Calculated properties

## CrN (I4/mmm), neutral N vacancy defect (VN), 32-atom simulation cell
LAK results
total spin moment ms of the cell: 0.270 μB
largest atomic spin magnetic moment: 2.865 μB